r2SCAN predicts that Ba₄La₄AlTi₇O₂₁N₃ (P1) has a density ρ of 6.18 g/cm³ and a formation energy ΔE_cp relative to the most competing phases of 15 meV/atom.
r2SCAN predicts that intermetallic Pd₅CuBe₃ (I4mm) has a density ρ of 9.58 g/cm³, a formation energy ΔE_cp relative to the most competing phases of 3 meV/atom, an atomization energy per atom of 4.46 eV/atom and an electronic density of states at the Fermi level N(E_F) of 0.24 per eV per atom.